Computed values

crystal  symmetry  case  theory  remark  result
Sc2CoAl3(10-10) slab  #194  4.5 Å film  r2SCAN meta-GGA  -  mean distance to the nearest neighbour 2.679 Å; distance between the film's outermost nuclei 3.357 Å; shortest distance between two atoms 2.508 Å
NiAgCu4  P-3m1  -  vdW-DF-C09  doubtful: it includes the strain energy of another functional's geometry  formation energy 0.1 eV per atom
CaCoF4(1 0 1) slab  #88  9.4 Å film  r²SCAN+rVV10  -  ionization energy 4.4 eV
PtTe5  #65  Pt-site Au, 1 in 6  DFT (PBEsol)  -  substitution energy 0.7 eV
Mn2FeB2  #127  -  DFT-LDA  -  density of states within about 0.4 eV of the Fermi level 0.946 states/eV per atom; spin polarisation near the Fermi level 9.32 %; largest spin moment on one atom 1.397 μB
RhSn(10-10) slab  #194  10.1 Å film  r2SCAN meta-GGA  -  work function 4.3 eV
WPd12(0 0 1) slab  #204  7.3 Å film  HSEsol  doubtful: it includes the strain energy of another functional's geometry  surface energy 1.9 J/m²
BaMgAl2Si(1 0 0) slab  #44  9.0 Å film  r2SCAN meta-GGA  -  mean distance to the nearest neighbour 2.761 Å; distance between the film's outermost nuclei 7.206 Å; shortest distance between two atoms 2.516 Å
MnRh2TeO8  P2/m  neutral He interstitial, 24-atom cell, from the pure elements  HSE06 hybrid DFT  doubtful: it includes the strain energy of another functional's geometry  formation energy 2.0 eV
Mg2Cd3Se3Te2(11-20) slab  #160  8.8 Å film  TM  -  ionization energy 5.7 eV
PtPdTe3Se  -  neutral Te vacancy (site 1 of 3) in a sheet, 24-atom cell, from the pure elements  r²SCAN+rVV10  -  formation energy 1.5 eV
double perovskite Sr2CoNbO6  #225  O-site Cl, 1 in 24  r²SCAN+rVV10  doubtful: it includes the strain energy of another functional's geometry  substitution energy 4.0 eV
Ta4NiP(1 0 1) slab  #124  7.6 Å film  HSE06 hybrid DFT  doubtful: it includes the strain energy of another functional's geometry  surface energy 2.7 J/m²
TaIrNiZn  I-4m2  -  r2SCAN meta-GGA  -  lattice constant a 3.902 Å; lattice constant c 7.285 Å
WMoSe2Te2  -  neutral Te vacancy in a sheet, 36-atom cell  HISS  doubtful  ionization energy 5.6 eV
Mg3ScRu2Ir2Zn4  #8  -  DFT (PBEsol)  -  volume 15 Å³ per atom
In2Al2PAs3  #38  -  r2SCAN meta-GGA  -  lattice constant a 4.117 Å; lattice constant b 8.258 Å; lattice constant c 11.69 Å
Mg3RhGa2(0 0 1) slab  #71  7.7 Å film  r²SCAN+SOC  -  work function 3.6 eV
TiRhGe(10-10) slab  #194  11.2 Å film  r²SCAN+D3(BJ)  -  surface energy 2.4 J/m²
Ca2Fe2Ge2N  #12  N-site C, 1 in 4  DFT (PBEsol)  -  density of states within about 0.4 eV of the Fermi level 0.475 states/eV per atom
Mn2FeAs  F-43m  (110) surface, 6.0 Å film  DFT (PBEsol)  doubtful  calculated band gap 0.0 eV
MoInF6  #148  Mo-site Nb, 1 in 4  r2SCAN meta-GGA  doubtful: two programs disagree under PBEsol  substitution energy -1.4 eV
LaPd4ZnAl2  #166  neutral La on the Al site, 32-atom cell, from the pure elements  mBEEF  doubtful: it includes the strain energy of another functional's geometry  formation energy 1.0 eV
BaVF6(11-20) slab  #166  11.1 Å film  HSE06 hybrid DFT  -  magnetic moment 0.1 μB per atom
Hf4BC3  #221  -  r²SCAN+rVV10  -  density of states within about 0.4 eV of the Fermi level 0.247 states/eV per atom
Ta2W3S9Se  #160  neutral S vacancy (site 5 of 9), 45-atom cell  HSE06 hybrid DFT  -  density of states within about 0.4 eV of the Fermi level 0.175 states/eV per atom
IrCo2(0 0 1) slab  #12  5.8 Å film  GAM  -  density of states within about 0.2 eV of the Fermi level 1.276 states/eV per atom; spin polarisation near the Fermi level -58.44 %; largest spin moment on one atom 1.997 μB
Ag2PdCoF6(1 1 0) slab  #2  6.4 Å film  HSEsol  -  electron affinity 5.7 eV
HfAu2  #139  neutral Au on the Hf site, 27-atom cell, Hf-rich  r2SCAN meta-GGA  -  formation energy 2.2 eV
Ti5In2  #12  In-site Cd, 1 in 8  HSE06 hybrid DFT  -  substitution energy 0.8 eV
Al8P5As3  Cm  -  r2SCAN meta-GGA  -  lattice constant a 12.88 Å; lattice constant b 7.835 Å; lattice constant c 6.786 Å; β of the conventional cell 90.00 °
CoCu6Al(11-20) slab  #166  10.1 Å film  DFT (PBEsol)  -  magnetic moment 0.2 μB per atom